- Si(111), with one Cl on each top Si atom, etch step F(g) → F (on its neighbour Si), with the surface's Si-Si parted (the first reaction of F• near the Si-Si back bond of (*Si)2SiCl2; once the site has reacted with 1 Cl2), 1.15 nm² cell: HSE06-D3(BJ)//r2SCAN+rVV10 (remark: not checked against measurements; an adsorbed atom starts beneath the surface; includes the strain of a crowded layer) E(product) − E(separated reactants) -3.15 eV
- decomposition of surface-bound SiH3F to surface-bound SiH3 and fluorine adatom on Mo(110): r2SCAN+rVV10//rev-vdW-DF2 (remark: not checked against measurements) surface reaction energy ΔE, each adsorbate in its own cell 0.17 eV
- amorphous Si3N4 with surface densities of 4.3 NH2 and 4.3 NH per nm², reaction [C5H7O2]* + HfCp(OMe)3 → OMe* + [C5H7O2]Hf(C5H5)(OMe)2 (HfCp(OMe)3 = (cyclopentadienyl)trimethoxohafnium) at a full inhibitor layer of acetylacetone (enol) (bound by Hacac + NH2* → C5H7O2* + NH3; 3.4 per nm²), less one molecule per cell,, supercell area of 1.16 nm²: optB88-vdW//r2SCAN+rVV10 (remark: not checked against measurements; its edge-sharing tetrahedra may be unusually reactive; one patch of a glass that a learned potential made; the slab has a lower form) reaction energy to the adsorbed products, relative to the separated reactants -2.01 eV, ΔE, separated reactants → separated products -0.44 eV
- SiI2CH2CHCH2(ads) → SiICH2CHCH2(ads) + I(ads) on Ni-terminated δ-Ni2Si(100) (axes b < a < c): r2SCAN+rVV10//rev-vdW-DF2 (remark: not checked against measurements) surface reaction energy ΔE, each adsorbate in its own cell -0.31 eV
- reaction MoI4* + SiH3* → MoI3* + SiH3I* on Si-terminated hexagonal MoSi2(10-11): optB88-vdW//rev-vdW-DF2 (remark: this method puts whole depositions too far uphill; the surface itself rearranges) surface reaction energy ΔE, each adsorbate in its own cell 0.43 eV
- dissociation of adsorbed SiF2 into SiF* and F* on Si-terminated TaSi2(10-12): r2SCAN+rVV10//rev-vdW-DF2 (remark: not checked against measurements) surface reaction energy ΔE, each adsorbate in its own cell -0.13 eV
- Ti(CH3)2* → Ti(CH3)* + CH3* on Si-terminated C54-TiSi2(111): rev-vdW-DF2 (remark: this method puts whole depositions too far uphill) surface reaction energy ΔE, each adsorbate in its own cell -0.38 eV
- the reaction Ta(NH)F2* → Ta(NH)F* + F* on N-terminated ε-TaN(10-11): rev-vdW-DF2 (remark: this method puts whole depositions too far uphill) surface reaction energy ΔE, each adsorbate in its own cell -0.19 eV
- surface dissociation step PH3* + * → PH2* + H* on Al/Ni-terminated NiAl(110): optB88-vdW//rev-vdW-DF2 (remark: not checked against measurements) surface reaction energy ΔE, each adsorbate in its own cell -0.21 eV
- amorphous SiO2 with 4.1 OH/nm², reaction O-[C3H9Si]* + Mo(NMe2)4 → O-Mo(NMe2)3* + [C3H9Si]NMe2 (Mo(NMe2)4 = tetrakis(dimethylamido)molybdenum) at a full inhibitor layer of (dimethylamino)trimethylsilane (bound by SiMe3(NMe2) + H* → SiC3H9* + C2H7N; 2.8 per nm²), less one molecule per cell,, supercell area of 1.45 nm²: r2SCAN+rVV10 (remark: not checked against measurements; one patch of a glass that a learned potential made; the separated products may be too high; the slab has a lower form) ΔE, separated reactants → separated products 0.33 eV
- decomposition of surface-bound CH3C(C)C to surface-bound CH2C(C)C and hydrogen adatom on Ru(10-15): rev-vdW-DF2 (remark: not checked against measurements) surface reaction energy ΔE, each adsorbate in its own cell -0.17 eV
- Al(111) with 3.6 I per nm² on its terrace, etch step *AlI2 + *I → AlI3(g) (the Al is an adatom, and takes I from the terrace), 1.10 nm² cell: r2SCAN+rVV10 (remark: not checked against measurements; another form of the site takes a further ligand with no barrier) reaction energy with the separated products as the final state 1.50 eV, reaction energy excluding product desorption -0.32 eV
- the reaction CHC* → CH* + C* on Al/Sc-terminated Al3Sc(111) precovered with 13.8 N per nm², 1.16 nm² cell: r2SCAN+rVV10//rev-vdW-DF2 (remark: not checked against measurements; the surface itself rearranges; the layer rearranges into a lower form than its reference; the layer rearranges into a higher form than its reference, and a lower one may exist; an adsorbed state may be short-lived; an adsorbed atom has sunk below the surface; the layer has a lower arrangement that the search missed; the layer is metastable) surface reaction energy ΔE, each adsorbate in its own cell 0.81 eV
- loss of one H atom from adsorbed N2H4 to the Rh(111) surface, leaving NH2NH* and H*, at a chlorine precoverage of 4.0 atoms per nm², supercell area of 1.01 nm²: r2SCAN+rVV10//rev-vdW-DF2 (remark: not checked against measurements; the slab's lower magnetic state isn't used) surface reaction energy ΔE, each adsorbate in its own cell 0.02 eV
- dissociation of adsorbed SiCl3OCH3 into SiCl2OCH3* and Cl* on Si-terminated NbSi2(10-12): r2SCAN+rVV10//rev-vdW-DF2 (remark: not checked against measurements) surface reaction energy ΔE, each adsorbate in its own cell -1.47 eV
- cyclo[CH(O)CH2CH2CHCHCH2CH2CH]* + * → cyclo[C(O)CH2CH2CHCHCH2CH2CH]* + H* over Cu(111): optB88-vdW//rev-vdW-DF2 (remark: not checked against measurements) surface reaction energy ΔE, each adsorbate in its own cell -0.25 eV